{"formula": "a shorted capacitor of wurtzite Zn0.67Mg0.33O (0001) between Zr(0001) electrodes", "case": "8 cation planes thick, ordered alloy with zigzag chains of the rarer cation, hcp Zr strained to fit the film, single domain, at the interface that the polarization points away from", "xc": "r²SCAN+rVV10", "remark": "not checked against measurements; an interface reacted", "areal density of contacts from the film's Mg to the electrode's Zr [per nm²]": 11.0, "shortest length of contacts from the film's Mg to the electrode's Zr [Å]": 3.02, "mean length of contacts from the film's Mg to the electrode's Zr [Å]": 3.03}